DFT results

[r2SCAN] Zn4AsPN6 (Cm), +2% biaxial strain in the (010) plane: longest center-to-vertex distance in the P coordination polyhedron = 1.737 Å, ε⊥ (normal to the (010) plane) = -1.289 %
[r2SCAN] cesium rubidium gold phosphide Cs₃RbAu₂P₂ (No. 6), (001) biaxial strain, ε = +3%: longest center-to-vertex distance in the P coordination polyhedron = 2.400 Å
[r2SCAN] α-WP₂, (100) biaxial strain, ε = +3%: longest center-to-vertex distance in the P coordination polyhedron = 2.774 Å, ε⊥ (normal to the (100) plane) = -1.619 %
[r2SCAN] In₄NSbPAs (No. 8), under uniaxial strain of +0.75% in the [010] direction: longest center-to-vertex distance in the P coordination polyhedron = 2.594 Å, mean strain normal to the load axis = -0.210 %
[r2SCAN] Al₃PAs₂ (No. 44), (001) biaxial strain, ε = -1.5%: longest center-to-vertex distance in the P coordination polyhedron = 2.378 Å, ε⊥ (normal to the (001) plane) = 1.421 %
[r2SCAN] Ga2BN2P (Imm2), +1% uniaxial strain along [001]: longest center-to-vertex distance in the P coordination polyhedron = 1.992 Å, mean strain normal to the load axis = -0.281 %
[r2SCAN] InAl₇N₅AsP₂ (No. 6), under uniaxial strain of +1% in the [010] direction: longest center-to-vertex distance in the P coordination polyhedron = 2.404 Å
[r2SCAN] InAlPAs (No. 25), (001) biaxial strain, ε = +2%: longest center-to-vertex distance in the P coordination polyhedron = 2.569 Å, ε⊥ (normal to the (001) plane) = -2.131 %
[r2SCAN] Nb₈AsP₇ (No. 35): longest center-to-vertex distance in the P coordination polyhedron = 2.567 Å
[r2SCAN] barium platinum phosphide Ba₄PtP (No. 10), (010) biaxial strain, ε = +1%: longest center-to-vertex distance in the P coordination polyhedron = 3.176 Å
[r2SCAN] B₄PAsSb₂ (No. 25), under 6 GPa pressure: longest center-to-vertex distance in the P coordination polyhedron = 2.025 Å, volume change = -4.281 %
[r2SCAN] barium zinc bismuth phosphide Ba₂Zn₄Bi₃P (No. 21), (001) biaxial strain, ε = +1.5%: longest center-to-vertex distance in the P coordination polyhedron = 2.601 Å, ε⊥ (normal to the (001) plane) = -0.963 %
[r2SCAN] B₄PAs₂Sb (No. 25): longest center-to-vertex distance in the P coordination polyhedron = 2.027 Å
[r2SCAN] B₄P₂AsSb (No. 25): longest center-to-vertex distance in the P coordination polyhedron = 2.021 Å
[HSE06] Cd₃In₂GaP₃Se₃ (No. 8), (010) biaxial strain, ε = -0.8%: longest center-to-vertex distance in the P coordination polyhedron = 2.573 Å, ε⊥ (normal to the (010) plane) = 0.624 %
[r2SCAN] AlB₅P₅As (No. 6), under uniaxial strain of +2% in the [010] direction: longest center-to-vertex distance in the P coordination polyhedron = 2.266 Å, mean strain normal to the load axis = -0.253 %